Within r2SCAN, OsLiSi in Pnma, orthorhombic is found to have a theoretical band gap of 0.00 eV.